Computed values

crystal	case	method	remark	log10 of the site-normalised net rate (s⁻¹) at 150 °C, parallel reactions not considered	log10 of the site-normalised net rate (s⁻¹) at 250 °C, parallel reactions not considered	log10 of the site-normalised net rate (s⁻¹) at 350 °C, parallel reactions not considered
methylated a-SiO2 representing SiOCH, with surface densities of 2.8 nm⁻² for Si-CH3 and 1.4 nm⁻² for OH	reaction Ru(dmbd)(CO)3 → Ru(dmbd)(CO)2* + CO (Ru(dmbd)(CO)3 = tricarbonyl(2,3-dimethylbutadiene)ruthenium) at a full inhibitor layer of acetic acid (bound by AcOH + OH* → C2H3O2* + H2O; 0.7 per nm²), surface cell area 1.45 nm², p = 10 Pa	transition-state theory on HSE06-D3(BJ)//r²SCAN+rVV10	not checked against measurements; an unconfirmed saddle; one patch of a glass that a learned potential made; the slab may have a lower form; with estimated vibrations	-14.7	-12.2	-10.5